Simulation summary

compound	symmetry	system	functional	remark	computed band gap [eV]
Zr2TiHfO8	Imm2	-	hybrid DFT (HSE06)	-	4.20
Ti4Si3GeTe4	I-42m	-	vdW-DF3-opt2	doubtful: it relaxed to a cell whose proportions differ from the given one's by over 8%	0.00
Nb3SeS8	C2/m	-	HSE06+D3(BJ)	-	0.00
tetragonal Mo$_{2}$AlSb$_{3}$	P$\bar{4}$m2, #115	lattice parameters set to Nb$_{2}$AlSb$_{3}$ values	rSCAN	-	0.00
cubic TiIrAgGa	F$\bar{4}$3m, #216	-	WC	-	0.00
monoclinic Zn$_{4}$S$_{2}$SeTe	Pm, #6	-1.6% uniaxial deformation along [100]	DFT (PBEsol)	-	0.97
orthorhombic Lu$_{2}$S$_{2}$Te	Immm, #71	lattice parameters set to Sc$_{2}$S$_{2}$Te values	hybrid DFT (HSE06)	-	1.84
tetragonal germanium tetrabromide	I$\bar{4}$2m, #121	lattice parameters set to SiBr$_{4}$ values	GLLB-SC	-	5.24